DFT-HSE06 predicts that rhombohedral Mg2Sc3AlO8 in R-3m, #166 (remark: doubtful: it includes the strain energy of another functional's geometry) has a mixing energy relative to MgAl2O4 and MgSc2O4 in the Fd-3m structure of 40.99 meV/atom.

DFT-r2SCAN gives ZrGeO4 in Pmn21 a hole effective mass mh* harmonically averaged over directions of 1.815 m_0.

r²SCAN0 predicts that trigonal Cd6Be2Se5Te3 in P3m1, #156 has a mean atomic volume of 27.8 Å³/atom.

PBEsol0+SOC gives tetragonal CsRbCd2P2 in P4mm, #99 (ε_biax = -1.6% in the (001) plane) (remark: without LO-TO splitting) a highest Γ-point phonon frequency of 269 cm^-1.

PET-MAD-S 1.6 (machine-learned potential) predicts that orthorhombic ScV2N3 in Immm, #71 has a mean atomic volume of 9.4 Å³/atom.

DFT-PBEsol predicts that cubic BaCaZnCd in F-43m, #216 (remark: doubtful) has an electrical resistivity at 300 K of 47.5 μΩ cm.

DFT-r2SCAN predicts that tetragonal RhPdZnGa in P4mm, #99 has a phonon-limited in-plane resistivity ρab at 300 K of 8.348 μΩ cm, a phonon-induced electrical resistivity in the c direction at 300 K of 10.46 μΩ cm, a λep of 0.239 and an electron mean free path (EMFP) at 300 K of 20.08 nm.

DFT-r2SCAN gives CaZrSiGeO7 in P1 a mean separation ⟨d⟩ between germanium and its 4 closest neighbors of 1.750 Å.

HSE12s predicts that trigonal CoCu2In2 in P3m1, #156 (under 8 GPa) has a calculated bandgap of 0.00 eV.

DFT-HSE06 predicts that monoclinic InSn in P21/m, #11 has a DOS within ~0.2 eV of EF of 0.398 states/eV per atom and a Fermi velocity averaged over the Fermi surface of 12.90 10⁵ m/s.

r²SCAN+rVV10 gives monoclinic Fe2CoGe in C2/m, #12 a mean atomic volume of 12.1 Å³/atom.

r²SCAN+D3(BJ)-ATM predicts that cubic Pd3In in Pm-3m, #221 has a DOS within ~0.2 eV of EF of 0.731 states/eV per atom, a direction-averaged Drude plasma frequency of 5.447 eV and a direction-averaged ρλ of 9.907 10⁻¹⁶ Ω m².

DFT-HSE06 gives triclinic RbLi2InBr4Cl2 in P-1, #2 a calculated bandgap of 4.41 eV.

HSE12 gives monoclinic YAgSe2 in C2/m, #12 (ε_biax = +1% in the (010) plane) a calculated Eg (direct) of 2.959 eV.

PET-OMAD-S (machine-learned potential) gives Sr2PdAg in P4/mmm an enthalpy of formation of -0.37 eV atom⁻¹.

PET-MAD-S 1.6 (machine-learned potential) gives trigonal Ca2Li3 in P-3m1, #164 a lowest q = 0 optical phonon frequency ν_opt (minus sign if imaginary) of 101.2 cm^-1.